{"compound": "Zr2N (01-11)", "space_group": "P-3m1", "method": "DFT (r2SCAN)", "surface energy per unit area [J m-2]": 1.58}
{"compound": "Sr10O(PO4)6 (01-11)", "space_group": "P3", "method": "DFT (r2SCAN)", "remark": "may be polar", "surface energy per unit area [J m-2]": 0.85}
{"compound": "LaNi2Al5 (121)", "space_group": "Immm", "system": "spin-paired calculation", "method": "DFT (r2SCAN)", "surface energy per unit area [J m-2]": 1.54}
{"compound": "Hf3Zr6N", "space_group": "Cmc21", "system": "(021) surface", "method": "DFT (r2SCAN)", "surface energy per unit area [J m-2]": 2.04}